First-principles data

crystal & system & method & remark & result \\
\hline
amorphous mixed oxide of indium, gallium and zinc in the atomic proportions 4:1:1 & Ga atom (bonded to 4 O at 1.87 to 1.98 Å), defect-free, quenched sample 1 & HSE06 on r2SCAN geometries & such values missed their lab check; a learned potential made the glass & quadrupole coupling C_Q of ⁷¹Ga -28.3 MHz \\
amorphous SiOCN with 11% H (modelled as Si40O40N18C10H14) & reaction Si-O + H2O → Si-OH + H-O of one molecule with one Si-O bond, at one 1.66 Å bond picked as typical, with the attacked Si bonded to 2 O, 1 N and 1 C, and the leaving O to 2 Si at an angle of 120° to the bond, with the molecule beside it, before it reacts & r2SCAN+rVV10 & the glass is a bond-switching model & distance from the attacked Si to the leaving O 1.66 Å; distance from the attacked Si to the molecule's O 4.16 Å; distance from the molecule's O to the transferred H 0.97 Å; distance from the leaving O to the transferred H 4.04 Å \\
Me-amd* + H$_2$O* → HMe-amd* + OH* on the Ni(111) surface & HMe-amd: N,N'-dimethylacetamidine, Me-amd: N,N'-dimethylacetamidinate & harmonic transition-state theory on optB88-vdW//rev-vdW-DF2 & the same calculation in rev-vdW-DF2 missed its lab check on barriers & log10 of the forward rate constant in s⁻¹ (200 °C, per site at unit coverages) 8.8; log10 of the forward rate constant in s⁻¹ (300 °C, per site at unit coverages) 9.0; log10 of the forward rate constant in s⁻¹ (400 °C, per site at unit coverages) 9.1; log10 of the backward rate constant in s⁻¹ (300 °C, per site at unit coverages) 10.7 \\
180° polarization domain wall on (21-30) in wurtzite-structure BeO & an IDB* with a kink every 2½ cells, whose step moves those kinks, at +4% biaxial strain across the polar axis & GGA-PBEsol & not checked against measurements & wall energy 207.1 mJ/m²; barrier for the whole wall to move one step 149.2 mJ/m²; change in polarization across the wall 225.5 μC/cm² \\